DFT results

B3PW91 gives Cd2SiGeP4 [I-4] (remark: doubtful: it includes the strain energy of another functional's geometry) an energy of mixing from CdGeP2 and CdSiP2 in the I-42d structure of -0.164 meV/atom.